* Mo3TiHf2N6 (P1, No. 1), neutral Ti-on-Mo antisite defect (Ti_Mo) (site 2 of 3), 36-atom host supercell, chemical potentials taken from the elemental phases: HSE06 (remark: doubtful: it includes the strain energy of another functional's geometry) formation energy E_f -2.3 eV
* AgLiCs2Br2Cl2 (Pmm2, No. 25): r2SCAN+D3(BJ) directionally averaged hole effective mass (harmonic mean) 1.453 m₀
* AuRhHf4 (P4/mmm, No. 123): r2SCAN DOS near E_F (about ±0.4 eV) 0.538 states/eV per atom
* Ge2As2Te5 (P-3m1, No. 164): r2SCAN+rVV10 unit cell dimension a 4.113 angstrom, lattice parameter c 16.88 angstrom; vs experimental value: a = 4.084, c = 17.01 Å (trigonal)
* MnZrGe2 (P4/nmm, No. 129), (1 0 0) surface, 11.2-Å-thick slab: r2SCAN (remark: doubtful) DOS near E_F (about ±0.2 eV) 0.484 states/eV per atom, spin polarisation near the Fermi level -1.91 %, max. atomic spin moment m_s 3.878 μ_B
* Al4Pt2Mn (R-3m, No. 166): PBEsol+DMFT calculated band gap E_g 0.0 eV
* YLaMg (I4mm, No. 107), (1 0 0) surface, 7.5-Å-thick slab: PBEsol vacuum work function 3.0 eV
* Ti3Pt (Pm-3n), Mo substituting for Ti, 1 in 24: r2SCAN+SOC energy of substitution 0.1 eV
* In2AgNi (Imm2, No. 44), (1 0 0) surface, 8.8-Å-thick slab: HSE06 (remark: doubtful: it includes the strain energy of another functional's geometry) specific surface energy 0.9 J/m^2
* Re2SSe2Te (P-1), sheet, 2 layers: vdW-DF3-opt2 valence band maximum below the vacuum level 5.2 eV
* Zn4Pd13La6 (Im-3m, No. 229): r2SCAN unit cell dimension a 9.713 angstrom
* Mo4SSe2Te5 (P3m1, No. 156), neutral Se monovacancy (V_Se) (site 2 of 2), 36 atoms per supercell: HSE06 calculated HOMO-LUMO energy gap ΔE_HL 0.000 eV
* Pb2CGe (R3m), (11-20) surface, 6.1 Å film: r2SCAN nearest-neighbor distance averaged over all atoms 2.193 angstrom, film thickness t from the outermost nuclear positions 5.452 angstrom, shortest interatomic distance 1.294 angstrom
* Al3RuTa2 (P63/mmc, No. 194), (10-10) surface, 4.4-Å-thick slab: HSEsol+SOC calculated band gap E_g 0.0 eV
* Cr8N (P42/mnm, No. 136), (1 0 0) surface, 16.5-Å-thick slab: HSE06 vacuum work function 4.8 eV
* MgHf5Ir6 (C2/m), Ru substituting for Ir (next to 6 Hf, 4 Ir and 2 Mg), 1 in 12: HSE06 energy of substitution 0.2 eV